DFT results

AlIn2PAs2 (Pm), uniaxial strain ε = +2% along [001] by DFT (r2SCAN) → volume per atom 26 Å³ per atom
Sn4MoC5 (P3m1) by PET-OMat-S (machine-learned potential) → frequency of the lowest Γ-point optical mode (negative values denote imaginary frequencies) 49.41 cm-1